First-principles data

1. tetragonal CaPdSn (space group P4/nmm, tetragonal): HSE06 compression modulus 54 GPa
2. tetragonal Sc₃Ag₂Zn (space group P4/mmm, tetragonal): MACE-MPA-0 (machine-learned potential) compression modulus 68 GPa